Simulation summary

When Cu2CoIrS4 (Pm) is calculated with r2SCANh (remark: doubtful), the energy of mixing from CuIrS2 and CuCoS2 in the P21/m structure is 10.16 meV/atom.